Simulation summary

With r²SCAN on r²SCAN+rVV10 geometries, we obtain for a surface Mo atom (bonded to 10 Mo, and to 2 C and Mg of the adsorbate; 0.2 Å above the adsorbate-free surface's top heavy atom; one of 2 alike) beside intact adsorbed MgCp2 on adsorbate-free Mo(110) (surface coverage 0.89 nm⁻²) (remark: partly dissociated, with a bond stretched by over 18%) an initial-state Bader charge of Mo (no core hole) of 0.16 e and a q_Bader(Mo) with the core hole (hole charge included) of -0.30 e.